AuBe5-type HfNi₅ was studied in rMS-RPBEl, where its mean atomic volume equals 12.1 A^3/atom.
rhombohedral Ba-Rh-Ga compound Ba₂Rh₂Ga (space group R-3m) was studied in PBEsol, where its electronic density of states near the Fermi level (within about 0.2 eV) equals 0.672 states/eV per atom, its C11 equals 68.71 GPa, its C12 equals 13.20 GPa, its C13 equals 2.15 GPa, its C33 equals 16.85 GPa and its C44 equals -2.77 GPa.
zircon-type ZrSiO₄ (+4.5% biaxial strain parallel to (110), zero out-of-plane strain) was studied in LC-ωPBE, where its calculated smallest valence-to-conduction band gap at the same k-point equals 12.00 eV.
hexagonal barium palladium phosphide (BaPdP) (space group P-6m2) was studied in PBEsol, where its bulk modulus B0 equals 77 GPa.
trigonal GaBP₂ (space group P3m1) was studied in HSE06 (remark: without LO-TO splitting), where its highest optical phonon frequency at Γ equals 759 cm^-1.
orthorhombic Ta-Nb-Co-Ru compound Ta₄Nb₄CoRu (space group Cmmm) was studied in PBEsol (remark: doubtful: it relaxed to a cell whose proportions differ from the given one's by over 8%), where its enthalpy of mixing ΔH_mix from the I4/mmm end members Ta₂Nb₂Ru and Ta₂Nb₂Co equals 14.38 meV atom⁻¹, its Voigt-Reuss-Hill Poisson ratio ν_VRH equals 0.364, its longitudinal acoustic velocity (polycrystalline average) equals 4.869 km/s, its S-wave velocity of the polycrystalline material equals 2.251 km/s and its ΘD (elastic) equals 297.4 K.
Within PBEsol, 8H-zinc monosulfide (space group P6₃mc) (-3.6% equibiaxial strain in (10-10)) is found to have an E_strain of 22.07 meV atom⁻¹ and an average in-plane stress (σxx + σyy)/2 (tensile > 0) of -5.192 GPa.
orthorhombic HfSiGe₂O₈ (space group Cmmm) was studied in r2SCAN0, where its calculated smallest valence-to-conduction band gap at the same k-point equals 5.500 eV.
tetragonal Pd-Pt-Zn compound PdPt₃Zn₄ (space group P4/mmm) was studied in HISS, where its calculated E_gap equals 0.00 eV.
Within HSE06, anhydrite (anhydrous calcium sulfate) (-0.8% [100] uniaxial strain) is found to have a calculated E_gap of 8.12 eV.
MgPtCuGa (space group F-43m) was studied in revTPSS, where its ΔHf equals -0.47 eV/atom.
CuAgIn2Se2Te2 (space group P1) was studied in r2SCAN, where its mean atomic volume equals 29.1 A^3/atom.